Computed values

ordered Mg0.25Zn0.75S0.25Te0.75 (Pmm2, no. 25)
functional: r2SCAN
density ρ: 4.858 g/cm3
mean nearest-neighbor separation: 2.514 Å
unit cell dimension a: 4.272 Å
lattice constant b: 8.466 Å
lattice parameter c: 6.004 Å
average distance between Mg and its 4 nearest neighbours: 2.637 Å

Ba3La (P4/mmm)
functional: PET-MAD-S 1.6 (machine-learned potential)
bulk modulus B: 10 GPa

Ba2PdPtH8 (C2/m)
functional: HSE06
frequency of the lowest Γ-point optical mode (negative values denote imaginary frequencies): 56.01 cm^-1

CdPb3Se3Te (R3m, no. 160)
functional: PBEsol+U
directionally averaged hole effective mass (harmonic mean): 0.448 m_e

SnPbSeTe (C2)
functional: r2SCAN
mean atomic volume: 32 Å3/atom

HfZr2BC (C2/c, no. 15)
functional: r2SCAN+SOC
mean atomic volume: 16 Å3/atom

Ta2Pt (I4/mcm, no. 140)
functional: PBEsol
mean atomic volume: 17 Å3/atom

CdGa2S4 (P-42m, no. 111)
functional: LDA
calculated Eg^dir: 1.776 eV
experiment: CdGa2S4 (thiogallate, I-4): smallest direct gap = 3.25 eV (300 K, forbidden transition, optical)